First-principles data

crystal	case	functional	remark	segregation energy at the most stable site, relative to the most stable site in bulk W (negative = bound) [eV]
Zn at the Σ5 (210)[001] symmetric tilt grain boundary in bcc W	1.11 solute atoms per nm²	DFT-PBEsol	the same calculation in r2SCAN missed its lab check	-1.13